Computed values

Calculations on Fe2Co2Al (space group R-3m) with r2SCAN meta-GGA yield a heat of formation of -0.28 eV atom⁻¹.
With r2SCAN meta-GGA, we obtain for holmium pyrogermanate pyrochlore a bulk modulus of 223 GPa.